| formula | symmetry | case | method | remark | result |
|---|---|---|---|---|---|
| C2GeSi5 | P3m1 | - | r2SCAN-L | - | ΔH_f 0.30 eV per atom |
| Y₃Zn₂Si | P4/mmm | - | SevenNet-0 (machine-learned potential) | - | cell volume per atom 22.5 A^3/atom |
| In₂AlBi₃ | Cm | - | DFT (PBEsol) | - | lowest ω_opt(Γ) (< 0 if imaginary) 19.91 cm^-1 |
| VRuPtAu | Pmmm | - | SevenNet-l3i5 (machine-learned potential) | - | cell volume per atom 15.0 A^3/atom |
| CsSnH | Ama2 | +2.25% shear strain between [010] and [100] | hybrid DFT (HSE06) | - | calculated min. direct gap 1.128 eV; energy difference ΔE with respect to the unstrained lattice 0.145 meV/atom; τ_shear 0.060 GPa |
| orthorhombic MgSiN₂ | - | - | MS0 | - | cell volume per atom 10.6 A^3/atom |
| Ti4S5Te3 | P3m1 | - | rVV10 | - | lowest ω_opt(Γ) (< 0 if imaginary) 14.59 cm^-1 |
| Au₂CuSbSe₄ | I4̄2m | at a pressure of 1.5 GPa | MACE-MPA-0 (machine-learned potential) | without LO-TO splitting | top zone-centre optical mode 169 cm^-1 |
| TiCoSi | P-62m | - | DFT-LDA | doubtful: it includes the strain energy of another functional's geometry | ΔH_f -0.88 eV per atom |
| TiSi₂C₃ | P6₃mc | +2% uniaxial deformation along [0001] | DFT (r2SCAN) | without LO-TO splitting | top zone-centre optical mode 845 cm^-1 |
| CuNiGe₄ | R3̄m | - | DFT-LDA | - | lowest ω_opt(Γ) (< 0 if imaginary) 59.93 cm^-1 |
| MgLa₂GeO₆ | R3̄ | +3% uniaxial deformation along [112̄0] | HSE12+SOC | - | calculated min. direct gap 6.463 eV; energy difference ΔE with respect to the unstrained lattice 7.972 meV/atom; longitudinal stress in uniaxial tension (+) or compression (−) 7.363 GPa |
| HfPtSi | Imm2 | - | DFT (r2SCAN) | - | mass density 13.51 g/cm3; average nearest-neighbor distance 2.552 Å; cell parameter a 4.069 Å; cell parameter along the b axis 6.734 Å; length of lattice vector c 7.208 Å; minimum Pt–neighbor distance d_min 2.391 Å |
| Nb2Mo | I4/mmm | - | DFT (PBEsol) | - | incompressibility 211 GPa |
| Gd2AsO2 | I4/mmm | - | hybrid DFT (HSE06) | without LO-TO splitting | top zone-centre optical mode 542 cm^-1 |
| Pb3GeSn2S2Se4 | Amm2 | - | DFT (r2SCAN) | - | mass density 6.671 g/cm3; average nearest-neighbor distance 2.792 Å; cell parameter a 5.992 Å; cell parameter along the b axis 5.991 Å; length of lattice vector c 18.19 Å; average nearest-neighbor distance around Pb (CN = 6) 3.025 Å |